Crystal & Symmetry & System & Functional & Remark & Result \\
\hline
Lu$_{8}$Al$_{4}$C$_{9}$ & P2/m, no. 10 & helium interstitial & r2SCAN & in a cell of 42 atoms & single-atom helium binding energy in the host -0.68 eV; relaxation volume of one He interstitial 4.0 Å3 \\
CsSc$_{6}$Ir$_{5}$PtAl$_{2}$Te$_{2}$ & P$\bar{4}$m2, no. 115 & - & r2SCAN & - & mean atomic volume 21.2 Å^3/atom \\
AgTiNbO$_{5}$ & P2$_{1}$/m, no. 11 & - & r2SCAN & - & density 4.93 g/cc; energy above the lowest-energy combination of other phases 22 meV/atom; energy of cohesion 6.06 eV per atom \\
Ti$_{4}$Ge$_{2}$N$_{3}$ & P6$_{3}$/mmc, no. 194 & neutral germanium vacancy, germanium-rich environment & r2SCAN & - & formation energy E$_{f}$ 0.13 eV \\
Mg$_{2}$Ta$_{2}$Mo$_{3}$Si$_{2}$N$_{10}$ & R3m, no. 160 & - & r2SCAN & - & magnetic moment 0.00 μB/atom \\
W2Te3Se & P-6m2 & - & HSE06 & - & calculated bandgap energy 0.57 eV \\
CsPd3S4 & P6/mmm & - & r2SCAN & - & calculated bandgap energy 0.00 eV \\
Na3Cu3As2S6 & I-43m & - & HSE06 & - & mean atomic volume 28.8 Å^3/atom \\
Na$_{2}$Ca$_{2}$MgCo$_{2}$Si$_{2}$ & I4mm, no. 107 & - & r2SCAN+rVV10 & - & density 2.63 g/cc; energy above the lowest-energy combination of other phases 47 meV/atom; energy of cohesion 3.42 eV per atom; DOS at the Fermi level 0.54 per eV per atom \\
(CO$_{2}$)(PF$_{5}$)$_{2}$ & R$\bar{3}$m, no. 166 & - & DD-r2SCANH & - & calculated bandgap energy 13.13 eV \\
Ba4As2Se & Cc & - & HSE06 & - & calculated min. direct gap 1.79 eV; calculated band gap including spin-orbit coupling 1.71 eV \\
SrSn(PO$_{4}$)$_{2}$ & C2/c, no. 15 & - & an estimate of Ce³⁺'s light (r2SCAN+U ΔSCF and a learned potential's force constants, scaled to measurement) & - & estimated Ce³⁺ 5d→4f emission energy 3.97 eV \\